First-principles data

Crystal & Symmetry & Functional & Result \\
\hline
NaAl(CO3)2 & R-3 & evGW0 from r2SCAN & minimum direct band gap (evGW0) 9.91 eV \\
Ca2Bi2(PO4)3Cl & P1 & r2SCAN+rVV10 & mass density 4.72 g/cm^3; decomposition energy ΔEd (compound minus competing phases) 49 meV/atom; cohesive energy per atom 5.29 eV per atom \\
CsLiFeCrV2O9 & P21/m & DFT-r2SCAN & modulus of rigidity 26 GPa; elastic modulus 67 GPa \\
WCu3 & P21 & DFT-r2SCAN & net spin moment 0.00 μ_B/atom \\